At the HSE level, the (100) surface of Rb4GaI5 in I4 (11.2 Å film) shows a calculated smallest direct gap of 4.088 eV.
According to HSE, the (110) surface of CsAuC2 in P4/mmm (16.7 Å film) has a calculated smallest direct gap of 2.700 eV.
At the sX-LDA level, a sheet of ZnTeMoO6 in P21212 (2 layers) shows a calculated smallest direct gap of 4.161 eV.
At the GW (G₀W₀@r2SCAN) level, a 2D sheet of WSTe in R3m (2 layers) shows a calculated smallest direct gap of 2.287 eV.
According to vdW-DF, the (101) surface of rutile-type CaCl2 (3.5 Å film) has a calculated smallest direct gap of 4.240 eV. Experimentally, bulk CaCl2 (Pnnm) has a band gap of 10.5 eV (single crystal, XPS and quantum yield).
At the GGA-PBEsol level, the (11-20) surface of SnGeSeTe in R3m (8.4 Å film) shows a calculated smallest direct gap of 0.668 eV.
At the HSE level, SnB2O3F2 in P31m shows a calculated smallest direct gap of 5.974 eV.
According to GW (G₀W₀@r2SCAN), SrI2 in R-3m has a calculated smallest direct gap of 5.968 eV.
According to HSEsol+SOC, the (110) surface of CaCuAs in I41md (7.2 Å film) has a calculated smallest direct gap of 0.940 eV.
According to DFT-LDA, the (11-20) surface of CaHgO2 in P63/mmc (3.6 Å film) has a calculated smallest direct gap of 2.743 eV.
At the HSE level, the (001) surface of Na3LiWO5 in P-1 (14.1 Å film) shows a calculated smallest direct gap of 4.842 eV.
According to r²SCAN, the (11-20) surface of Be2Zn3Se5 in R3m (3.8 Å film) has a calculated smallest direct gap of 3.417 eV.
At the HSE level, the (010) surface of CsNa2F3 in Immm (4.6 Å film) shows a calculated smallest direct gap of 6.971 eV.
According to HSE, the (100) surface of CaHfS3 in Pnma (3.5 Å film) has a calculated smallest direct gap of 1.430 eV.
At the HISS+SOC level, the (100) surface of AlBiO4 in Cmmm (6.5 Å film) shows a calculated smallest direct gap of 1.155 eV.
According to HSE, the (110) surface of KVCl6 in F-43m (17.0 Å film) has a calculated smallest direct gap of 1.982 eV.
At the GGA-PBEsol level, CaBiO2I in Cmcm shows a calculated smallest direct gap of 3.146 eV.
According to HSE, ScSeS in C2/m has a calculated smallest direct gap of 1.816 eV.
According to HSE12s, the (100) surface of RbKCaH4 in I4mm (11.0 Å film) has a calculated smallest direct gap of 3.994 eV.
According to DFT-LDA, a 2D sheet of TiSn3S7Se in Pm (1 layer) has a calculated smallest direct gap of 0.719 eV.
According to r²SCAN, the (110) surface of Cs2KRhF6 in Fm-3m (12.7 Å film) has a calculated smallest direct gap of 2.296 eV.
At the MS1 level, K2HgSnSe4 in I-42m shows a calculated smallest direct gap of 2.019 eV.
According to HSE06+D3, ZrSn2Se6 in P-31m has a calculated smallest direct gap of 1.089 eV.
At the HSE level, the (311) surface of alpha-Sn in Fd-3m (5.9 Å film, hydrogen-capped) shows a calculated smallest direct gap of 2.010 eV. Experiment gives bulk Sn (α, Fd-3m) a band gap of 0.0 eV (300 K).